DFT results

clean Co(0001) surface, surface Co atom (bonded to 9 Co, and to Mo of the adsorbate; 0.1 Å below the adsorbate-free surface's top heavy atom) beside the adsorbed product of the step MoO2Cl2 → MoOCl2* + O*, coverage 1.19 per nm²; r²SCAN+rVV10 (remark: the product may have lower forms); shortest Co–Co bond length: 2.32 Å; longest Co-Co bond distance: 2.65 Å; surface–adsorbate Co–Mo bond length: 2.21 Å